We ran DFT (r2SCAN) on Ta3W3C5 [Cm] and found that its mean atomic volume is 11.4 Å³ per atom.

When an atomically thin sheet of SnZrS4 is calculated with RPBE, the ionization potential is 6.40 eV.

When a neutral silicon-on-germanium antisite defect (site 8 of 9) in Ge3Si [Cm, No. 8] (Ge-rich limit, 36-atom supercell) is calculated with WC (remark: doubtful: it includes the strain energy of another functional's geometry), the E_form is 0.02 eV.

When an atomically thin sheet of VAsO5 [P-1, No. 2] (1L nanosheet) is calculated with PBE+D3(BJ), the E_f is -1.54 eV atom⁻¹.

We ran DFT (r2SCAN) on the (001) surface of rocksalt CdO (21.5-Å-thick slab) and found that its conduction band minimum below the vacuum level is 4.96 eV.

We ran DFT-PBEsol on chalcopyrite CuGaSe2 [I-42d] and found that its cell parameter a is 5.575 Å, its lattice parameter c is 11.08 Å, its volumetric mass density is 5.617 g cm⁻³, its mean distance to the closest neighbouring atom is 2.397 Å and its shortest interatomic distance is 2.384 Å. As measured, it has a = 5.614 Å and a density of 5.56 g/cm³ (chalcopyrite).

We ran RPBE on a neutral Sb vacancy in NaSbO3 [Fd-3m] (40-atom cell) and found that its net μ_spin per cell is 5 Bohr magnetons and its largest local spin magnetic moment μ_spin is 0.721 Bohr magnetons.

We ran DFT-PBEsol on Ti2Zr [P6/mmm, No. 191] and found that its N(E) within ~0.4 eV of EF is 1.138 states/eV per atom.

We ran DFT (r2SCAN) on In6P4SbAs [C222, No. 21] and found that its mean atomic volume is 27.6 Å³ per atom.

We ran r2SCAN+SOC on a selenium-for-carbon substitution (next to 6 Ti) in RuVTiC [P-3m1, No. 164] (on 1 of 8 sublattice sites) (remark: doubtful: it includes the strain energy of another functional's geometry) and found that its substitution energy E_sub is 3.19 eV.

We ran PBE+D3 on α-PbO2-type SnO2 [Pbcn] (remark: doubtful: it includes the strain energy of another functional's geometry) and found that its E_f is -1.49 eV atom⁻¹. As measured, SnO2 (tetragonal, P42/mnm) has a formation enthalpy of -577.6 kJ/mol (298.15 K).

When n = 2 Ruddlesden–Popper Ti2Sr3O7 is calculated with DFT-PBE, the cell parameter a is 3.933 Å and the lattice parameter c is 20.47 Å. Experimentally, it has a = 3.9, c = 20.4 Å (Ruddlesden-Popper).

We ran hybrid DFT (HSE06) on the (11-20) surface of SnLi2N2 [P-3m1, No. 164] (8.1-Å-thick slab) and found that its computed E_gap is 1.66 eV.

When a tantalum-for-tin substitution in SnSiO4 [P21, No. 4] (on 1 of 4 sublattice sites) is calculated with vdW-DF-cx, the net μ_spin per cell is 1 Bohr magnetons and the largest local spin magnetic moment μ_spin is 0.392 Bohr magnetons.

When the (010) surface of InGaAlP3 [Imm2] (9.9 Å film) is calculated with DFT-PBEsol, the conduction band minimum below the vacuum level is 4.48 eV.

When Al8Cu2RhTi [P422, No. 89] is calculated with DFT (r2SCAN), the N(E) within ~0.4 eV of EF is 0.453 states/eV per atom.

When a (110)-oriented film of Ni2Pt (parent-cubic {100} orientation, thickness of about 8 Å, with replacement of the outermost platinum by gold) is calculated with DFT-PBEsol, the net spin moment is 0.49 μB/atom.

We ran DFT-PBEsol on the (001) surface of TiSe [Pnma, No. 62] (6.2-Å-thick slab) and found that its surface energy σ is 1.03 J/m².

When the (010) surface of Al4TaTi [Amm2, No. 38] (3.9-Å-thick slab) is calculated with DFT (r2SCAN), the work function Φ is 4.20 eV.

We ran DFT-PBE on C substituting for As (site 3 of 5) in Al8P3As5 [Cm] (1 in 10) and found that its cell parameter a is 25.91 Å, its unit-cell edge length b is 3.922 Å, its lattice parameter c is 6.835 Å, its average distance from the dopant site to its 4 nearest neighbors is 2.027 Å and its volumetric strain based on volume per atom is -4.114 %.

When an atomically thin sheet of ReMoS4 [Cm, No. 8] (1L nanosheet) is calculated with optB88-vdW, the computed E_gap is 0.00 eV.

When an atomically thin sheet of Sb2STe2 [R3m, No. 160] (2L) is calculated with PBE0@PBE, the computed smallest direct gap is 1.150 eV.

When Si3C2 [Cm, No. 8] is calculated with DFT-PBE, the nearest-neighbor distance averaged over Si atoms is 1.984 Å.

We ran PBE+D3(BJ) on YLaO2I2 [Imma, No. 74] (remark: doubtful) and found that its average electron effective mass is 1.00 m_0.

We ran DFT-PBEsol on the (001) surface of C49 HfSi2 (3.6-Å-thick slab) and found that its N(E) within ~0.2 eV of EF is 0.600 states/eV per atom.

When Cu substituting for Ni (site 3 of 3) in PdNi3Si4 [Pm] (1 in 12) is calculated with DFT-PBEsol, the cell parameter a is 5.221 Å, the unit-cell edge length b is 3.410 Å, the lattice parameter c is 5.660 Å, the average distance from the dopant site to its 10 nearest neighbors is 2.537 Å and the volumetric strain based on volume per atom is 0.625 %.

We ran rev-vdW-DF2 on MgSr3Se4 [Pm-3m, No. 221] and found that its harmonic mean of the directional hole effective masses is 0.268 m_0.

We ran hybrid DFT (HSE06) on an atomically thin sheet of CrSiTeS2 (remark: not the ground state) and found that its ionization potential is 5.95 eV.

When the (010) surface of NiSi [Pmmn, No. 59] (14.6-Å-thick slab) is calculated with DFT (LDA) (remark: doubtful: it includes the strain energy of another functional's geometry), the surface energy σ is 2.00 J/m².

When a neutral Al vacancy in MoSi2-type AlAu2 [I4/mmm] (27-atom cell, Al-rich) is calculated with DFT-PBE, the E_form is 0.52 eV.

We ran r2SCAN+rVV10 on the (111) surface of fluorite-type CoSi2 [Fm-3m] (18.4 Å film) (remark: doubtful: it includes the strain energy of another functional's geometry) and found that its surface energy σ is 1.95 J/m².

When the (0001) surface of alpha-quartz SiO2 (7.3-Å-thick slab) is calculated with DFT-PBE, the conduction band minimum below the vacuum level is 4.79 eV. Experimentally, SiO2 (amorphous) has an electron affinity of 0.9 eV (298 K).